Calculated properties

At the r2SCAN ΔSCF level, a Ti dopant on a Hf site neighboring a Ca dopant on a Hf site in monoclinic hafnium dioxide (space group P2_1/c, no. 14) (charge -2, atom: Ca with 7 O at 2.20 to 2.42 Å, part of the defect) (remark: such values missed their lab check, which had only other elements) shows a core-level Ca 2p binding-energy shift (relative to Ca on Hf's site at charge -2) of 0.25 eV, an initial-state part of the Ca 2p shift (relative to Ca on Hf's site at charge -2) of 0.26 eV and a final-state (screening) part of the Ca 2p shift (relative to Ca on Hf's site at charge -2) of -0.01 eV.